{"compound": "B-Ta2O5", "system": "substitutional chlorine on the oxygen site, 4e position, CN = 2 (Ta), average neighbour distance 1.91 Å", "method": "HSE06", "remark": "the host's gap is unsure; this method missed its lab check", "(+1/0) level relative to the valence band maximum [eV]": 4.54, "(+1/0) level's depth below the conduction band minimum [eV]": 0.22}
{"compound": "hydroxylated α-Al2O3(0001), with 15.3 bridging OH per nm²", "system": "band of the O-H stretch of OH bonded to two Al (the lower in wavenumber of 2 such; one mode per cell) at the reacting site after the step O-H* + O-HfCl3* → (O)2HfCl2* + HCl (earlier: HfCl4 binds at O-H and loses Cl as HCl), 1.4 nm² cell", "method": "r2SCAN+rVV10", "remark": "such values missed their lab check in r2SCAN+rVV10; the product may have lower forms", "ω_harm [1/cm]": 3778, "anharmonic wavenumber ν̃_anh (Morse approximation) [1/cm]": 3589, "vibrational wavenumber in the harmonic approximation with hydrogen exchanged for deuterium [1/cm]": 2750}
{"compound": "amorphous Si3N4, surface groups: 4.3 NH2/nm² + 4.3 NH/nm²", "system": "reaction N-H* + RuCpEt(CO)2 → N-RuEt(CO)2* + CpH (RuCpEt(CO)2 = dicarbonyl(cyclopentadienyl)(ethyl)ruthenium) at a full inhibitor layer of acetic acid (bound by AcOH + NH2* → C2H3O2* + NH3; 4.3 per nm²), less one molecule per cell,, cell footprint 1.16 nm²", "method": "r2SCAN+rVV10", "remark": "not checked against measurements; its edge-sharing tetrahedra may be unusually reactive; one patch of a glass that a learned potential made; the slab has a lower form", "energy of the transition state with respect to the separated reactants [eV]": 1.58, "activation energy Ea referenced to the adsorbed state [eV]": 2.44, "transition-state energy difference between the inhibited and uninhibited surfaces (inhibited − uninhibited, each at its best site) [eV]": 0.71, "reaction energy with the products still adsorbed, referenced to the separated reactants [eV]": 1.08, "net reaction energy with reactants and products at infinite separation [eV]": 1.42}
{"compound": "bare CoSi2(111) slab whose topmost trilayer is Si–Co–Si", "system": "C atom (in C4H10AlO; bonded to 3 H and C; one of 2 alike) of reacted AlMe2(OiPr) (split into C4H10AlO (on Co and Si) and CH3 (on Si)), at a coverage of 0.91/nm²", "method": "r2SCAN on r2SCAN+rVV10 geometries", "remark": "other products may be lower", "net Bader charge of the carbon atom in the ground state [e]": 0.04}
{"compound": "wet-etch step in which aqueous H2F3⁻ breaks the Si-O bond of the SiO2 cluster model Si(OH)F2-OSiH3", "system": "microsolvated by 3 extra waters, 1 mol/L etchant, associative route", "method": "ωB97M-V/SMD//B3LYP-D4", "remark": "this method missed its lab check", "electronic energy ΔE of the third reaction intermediate (adduct) measured from the separated reactants [kJ mol⁻¹]": -109.2, "ΔEel(TS4, H transfer) vs. separated reactants [kJ mol⁻¹]": -108.6, "relative electronic energy of intermediate 4 (adduct, separated reactants = 0) [kJ mol⁻¹]": -108.8, "electronic energy of the fifth transition state relative to the separated reactants (Si-O breaks and H transfer) [kJ/mol]": -73.6, "electronic energy of the product complex relative to the isolated reactants [kJ mol⁻¹]": -136.6}
{"compound": "GaN", "space_group": "P6_3mc", "system": "ordered alloy with Sc on 1 of 4 Ga sites, B4 parent lattice, cell formula Ga3ScN4, cell symmetry P3m1, total charge 0, complete (0001) planes of Sc, [0001] tensile test under uniaxial stress conditions", "method": "r2SCAN", "σ_true at 15% tensile strain [GPa]": 30.5, "σ_true at 16.2% tensile strain [GPa]": 30.2, "σ_true at 17.5% tensile strain [GPa]": 29.4}
{"compound": "amorphous InGaZnO_x (In/Ga/Zn molar ratio 10/1/1)", "system": "H atom (of a hydroxyl; nearest O at 0.990 and 1.57 Å; its O has In at 2.08 Å (which has 5 O), In at 2.20 Å (6 O), In at 2.58 Å (7 O)) at interstitial H (charge -1; as a hydroxyl; nearest metals In at 2.6 Å, In at 2.7 Å, In at 2.7 Å, In at 2.8 Å and In at 2.9 Å)", "method": "LAK on r2SCAN geometries", "remark": "such values missed their lab check, which had only other elements; a learned potential made the glass; it may ionize in a larger cell; metals trap two of the electrons, and in HSE06 such forms are almost never as stable as charge +1", "C_Q(²H) [MHz]": 0.204, "ηQ": 0.01}
{"compound": "a-InGaO (In:Ga = 1:1)", "system": "In atom (neighbours O at 2.08, 2.15, 2.16, 2.24, 2.25 and 2.31 Å; nearest metal In at 3.17 Å), defect-free, melt-quenched sample 3", "method": "r2SCAN", "remark": "not checked against measurements; a learned potential made the glass", "In 1s XPS binding energy shift (initial-state approximation) referenced to the mean of all In sites in the defect-free film [eV]": -0.15}
{"compound": "the gas-phase dissociation SiF2(SH) → SiF2 + SH", "method": "r2SCAN-D4//ωB97X-D3(BJ)", "remark": "not checked against measurements", "BDE at 0 K [eV]": 2.07}
{"compound": "SiO2(101) (α-cristobalite, 4.9 single silanols/nm²)", "system": "band of the Si-O stretch of O bonded to Hf and Si (mixed with the Hf-O stretch of O bonded to Hf and Si; one mode per cell) at the reacting site after the step O-H* + HfBr4 → O-HfBr3* + HBr, cell covering 1.6 square nanometres", "method": "rev-vdW-DF2", "remark": "the product may have lower forms", "mean bond length ⟨r⟩ of the stretching bonds [Å]": 1.632}
{"compound": "6-atom Ir nanocluster on adsorbate-free beta-Mo2N(001)", "system": "most favorable stacked or standing-up configuration", "method": "PBEsol", "d_min(Ir-Ir) in the cluster [Å]": 2.40, "shortest distance to a surface Mo atom [Å]": 2.45, "cluster charge by Bader (QTAIM) partitioning [e]": -2.86, "cluster-projected net spin moment, Hirshfeld scheme [μ_B]": 0.0, "adhesion energy relative to the free cluster frozen in its supported geometry (positive = bound) [eV]": 23.85}
{"compound": "a free-standing (100) film of 6 cation layers cut from polar orthorhombic (Pca21) Hf0.5Zr0.5O2", "system": "polar axis c, Hf and Zr in alternate planes, with 1 × (O added as a peroxide) on each face per 26 Å² cell", "method": "r2SCAN+rVV10", "remark": "the same calculation in HSE06 missed its lab check; the k-mesh can miss a band edge", "ionization energy from the bulk VBM at the positive polar surface [eV]": 7.64, "IE from the bulk valence band edge (P⁻ face) [eV]": 7.83}
{"compound": "amorphous In-Ga-Zn oxide (In:Ga:Zn = 1:1:4)", "system": "Zn atom (neighbours O at 1.91, 1.98 and 2.06 Å; nearest metal Zn at 2.86 Å; 1.83 Å from the defect) with the most spin in its sphere at an O vacancy (charge +1; the missing O was bonded to 4 Zn; nearest metals Zn at 1.8 Å, Zn at 1.9 Å, Zn at 2.0 Å, Zn at 2.3 Å and Ga at 3.5 Å)", "method": "r2SCAN", "remark": "not checked against measurements; a learned potential made the glass; the isotropic part lacks core polarization; this form is never the stable one in HSE06", "⁶⁷Zn isotropic hf coupling [MHz]": 220, "smallest-magnitude principal component of the zinc-67 hyperfine interaction [MHz]": 210, "zinc-67 principal hyperfine parameter A of intermediate magnitude [MHz]": 212, "⁶⁷Zn hyperfine principal value (largest in magnitude) [MHz]": 239}
{"compound": "atomic chlorine adsorbed on IrAl(110) exposing both Al and Ir atoms", "method": "r2SCAN+rVV10//rev-vdW-DF2", "remark": "the same calculation in rev-vdW-DF2 missed its lab check on binding energies", "harmonic Gibbs free energy of adsorption at 10 Pa and 200 °C [eV]": -2.41, "harmonic Gibbs free energy of adsorption at 10 Pa and 300 °C [eV]": -2.21, "harmonic Gibbs free energy of adsorption at 10 Pa and 400 °C [eV]": -2.02}
{"compound": "CHCHCCCH adsorbed on Ni/Si-terminated NiSi(111)", "method": "RPBE//rev-vdW-DF2", "remark": "the same calculation in rev-vdW-DF2 missed its lab check", "formation energy ΔEf with respect to gaseous CH4 and H2 [eV]": 7.42}
{"compound": "gas-phase dissociation InMe(NH3) → In(NH3) + CH3", "method": "CCSD(T)//ωB97X-D3(BJ)", "remark": "not checked against measurements", "BDE at 0 K [eV]": 2.27}
{"compound": "free pair of neutral iron and rubidium atoms", "system": "lowest-lying state found, central collision (b = 0), energy in the centre-of-mass frame", "method": "scalar-relativistic MP2", "remark": "not checked against measurements", "minimum approach distance at an energy of 1 eV [Å]": 2.075, "minimum approach distance at an energy of 3 eV [Å]": 1.807, "minimum approach distance at an energy of 100 eV [Å]": 1.018, "minimum approach distance at an energy of 300 eV [Å]": 0.801, "minimum approach distance at an energy of 1000 eV [Å]": 0.578, "minimum approach distance at an energy of 3000 eV [Å]": 0.3999}
{"compound": "a-InZnO (In:Zn = 1:1)", "system": "interstitial H (charge 0; as H on metal; nearest metals Zn at 1.8 Å, Zn at 1.8 Å, In at 2.9 Å, In at 3.0 Å and Zn at 3.2 Å)", "method": "LAK on r2SCAN geometries", "remark": "not checked against measurements; a learned potential made the glass; the structure isn't a minimum in HSE06; this form is never the stable one in HSE06", "standard deviation σ of the entire In, Ga and H hyperfine pattern in ESR [mT]": 16.7, "square root of the second central moment of the full EPR spectrum due to In, Ga and H hyperfine interactions without the nucleus contributing most [mT]": 10.5, "normalized participation ratio of the spin density (~160-atom cell)": 0.056}
{"compound": "gaseous MoI4", "system": "10 Pa in 100 Pa of N2", "method": "unimolecular rate theory on PBE0-D3(BJ)", "remark": "the same calculation in ωB97M-V missed its lab check on main-group rates", "log10 of an upper bound on the summed rates of all one-step unimolecular decomposition channels in s⁻¹ at 100 °C": -14.6, "log10 of an upper bound on the summed rates of all one-step unimolecular decomposition channels in s⁻¹ at 200 °C": -8.7, "log10 of an upper bound on the summed rates of all one-step unimolecular decomposition channels in s⁻¹ at 300 °C": -5.0, "log10 of an upper bound on the summed rates of all one-step unimolecular decomposition channels in s⁻¹ at 400 °C": -2.5, "lower bound on the temperature at which the total one-step unimolecular decomposition rate reaches 0.01 s⁻¹ [°C]": 425}
{"compound": "low-density amorphous InGaZnO4 (5.53 g/cm³)", "system": "Zn atom (bonded to 4 O at 1.92 to 2.04 Å), defect-free, melt-quenched sample 2", "method": "HSE06 on r2SCAN geometries", "remark": "such values missed their lab check; a learned potential made the glass", "⁶⁷Zn C_Q [MHz]": 17.7}
{"compound": "(111) surface of TiN with a full NH overlayer where the next nitrogen layer would lie", "system": "surface Ti atom (bonded to 6 N; 1.1 Å below the surface's top heavy atom; one of 12 alike)", "method": "r2SCAN ΔSCF on r2SCAN+rVV10 geometries", "remark": "its lab check passed, but had no case like this; an idealized termination", "EB(Ti 2p3/2) − EB(substrate Ti 2p3/2) [eV]": 0.20, "initial-state contribution to the Ti 2p3/2 core-level shift relative to the substrate peak [eV]": 0.04, "screening component of the substrate-referenced titanium 2p3/2 binding-energy shift [eV]": 0.16}
{"compound": "amorphous In-Ga-Zn oxide (In:Ga:Zn = 4:1:1)", "system": "In atom (bonded to 6 O; 3.54 Å from the defect) at interstitial H (charge +1; as a hydroxyl; nearest metals In at 2.4 Å, In at 2.8 Å, In at 2.8 Å, In at 2.9 Å and Ga at 3.0 Å)", "method": "HSE06 on r2SCAN geometries", "remark": "such values missed their lab check, which had only other elements; a learned potential made the glass", "¹¹⁵In NQCC (C_Q) [MHz]": 236}
{"compound": "a-InZnO (In:Zn = 1:2)", "system": "H atom (neighbours Zn at 1.78 Å (which has 3 O), In at 1.86 Å (3 O); nearest O at 2.53 and 2.60 Å) at an O vacancy holding two H (charge 0; as two H on metals; the missing O was bonded to 4 In; nearest metals In at 2.3 Å, In at 2.6 Å, In at 2.6 Å, In at 2.8 Å and Zn at 3.0 Å)", "method": "HSE06 on r2SCAN geometries", "remark": "such values missed their lab check, which had only other elements; a learned potential made the glass", "C_Q(²H) [MHz]": 0.045, "ηQ": 0.79}
{"compound": "Mo_2 cluster supported on a WS2 monolayer", "system": "minimum-energy configuration found, non-reacted with the surface", "method": "PBEsol", "remark": "the same calculation in r2SCAN+rVV10 missed its lab check", "energy gain per atom on clustering of isolated adatoms (positive if clustering is favorable) [eV]": 1.45, "ΔE for detaching one adatom to infinite separation on the surface [eV]": 2.90, "formation energy per atom with respect to bulk metal [eV]": 4.16, "binding energy per atom relative to free atoms (positive = bound) [eV]": 2.96}
{"compound": "gaseous AlMe2(NHMe)", "system": "name: dimethyl(methylamido)aluminium", "method": "r2SCAN-D4//ωB97X-D3(BJ)", "remark": "not checked against measurements; the ion is at best metastable", "EA (adiabatic) [eV]": -0.15, "vertical detachment energy of the anion [eV]": 0.44}
{"compound": "the gas-phase dissociation ReOF3 → ReF3 + O", "method": "r2SCAN-D4//ωB97X-D3(BJ)", "remark": "not checked against measurements", "BDE at 0 K [eV]": 6.53}
{"compound": "TaSi2", "space_group": "P6222", "system": "randomly placed Ta vacancies, 12.2 per 100 lattice sites, or 37% of the Ta sites", "method": "PBEsol", "DOS at EF [states/(eV atom)]": 0.35}
{"compound": "orthorhombic ScPtP", "space_group": "Pnma", "system": "r2SCAN cell and atomic positions, with c > a > b", "method": "LAK", "remark": "its Fermi surface is small, so slight doping could change this greatly", "ballistic conductance per unit area across the (001) plane [×10¹⁵ S/m²]": 0.0426, "ballistic conductance per unit area across the (100) plane [×10¹⁵ S/m²]": 0.0400, "ballistic conductance per unit area across the (010) plane [×10¹⁵ S/m²]": 0.0528, "ballistic conductance per unit area across the (110) plane [×10¹⁵ S/m²]": 0.0503, "ballistic conductance per unit area across the (101) plane [×10¹⁵ S/m²]": 0.0394, "ballistic conductance per unit area across the (011) plane [×10¹⁵ S/m²]": 0.0509}
{"compound": "OH-terminated a-MoO3 (4.1 OH/nm²) as a model for molybdenum native oxide", "system": "reaction SiMe3(NMe2) → SiMe3* + NMe2* (SiMe3(NMe2) = (dimethylamino)trimethylsilane), A = 1.46 nm², P = 10 Pa", "method": "transition-state theory on optB88-vdW//r2SCAN+rVV10", "remark": "r2SCAN+rVV10 missed its lab check on sticking probabilities; a lower, reacted state exists; an electron probably moves on adsorption; one patch of a glass that a learned potential made; the adsorbed molecule is an ion; the product can fall back, so it assumes a further step that takes 1 s; with estimated vibrations", "log10 of the site-normalized net reaction rate in s⁻¹ at 150 °C, with competing channels neglected": -6.1, "log10 of the site-normalized net reaction rate in s⁻¹ at 250 °C, with competing channels neglected": -5.5, "log10 of the site-normalized net reaction rate in s⁻¹ at 350 °C, with competing channels neglected": -5.3, "log10 of the site-normalized net reaction rate in s⁻¹ at 450 °C, with competing channels neglected": -6.5}
{"compound": "a free-standing (100) film of 6 cation layers cut from polar orthorhombic (Pca21) HfO2", "system": "polar axis c, with 2 × (O replaced by 2 F) on each face per 25 Å² cell", "method": "r2SCAN+rVV10", "remark": "not checked against measurements", "relative polar displacement (film center/bulk, along P_bulk) [%]": 101, "size of the in-plane polar shift between the cation and anion sublattices in the middle of the film [Å]": 0.289, "magnitude of the cation off-centring relative to the anions, perpendicular to the surface, at the centre of the film [Å]": 0.000}
{"compound": "Ta in bcc Mo (at the Σ3 (110) twist GB)", "system": "solute in place of Mo, solute density per area 2.37 nm⁻²", "method": "LAK + Landauer transport", "remark": "the same calculation in r2SCAN missed its lab check on pure metals' clean boundaries; the solute hardly binds there; the solute's site lies off the boundary plane; may not be converged", "solute-induced increase in specific grain boundary resistance [fΩ m²]": 0.052, "specific resistance (resistance × area) [fΩ m²]": 0.844, "electron reflection coefficient R (mean) [%]": 48.4, "G/A (Landauer) [×10¹⁵ S/m²]": 0.5740}
{"compound": "vapor-phase N2H4 addition to VOCl3 producing V(NH2NH)(OH)Cl3", "method": "PBE0-D3(BJ)//ωB97X-D3(BJ)", "remark": "not checked against measurements", "ΔH‡ (298 K, singlet path, vs. separated reactants) [kJ mol⁻¹]": 74.8}